Compound	Case	Theory	Remark	Energy released on relaxing charge state -1 from the equilibrium geometry of charge state -2 to its own [eV]	Energy released on relaxing charge state -2 from the equilibrium geometry of charge state -1 to its own [eV]
monoclinic hafnium oxide	Sc_Hf-H_i, spin-polarized, total moment 1 μB at charge state -1 and 0 μB at charge state -2	HISS	one charge is never the lowest (negative U); the pair isn't bound at some charges; such values missed their lab check	1.97	3.52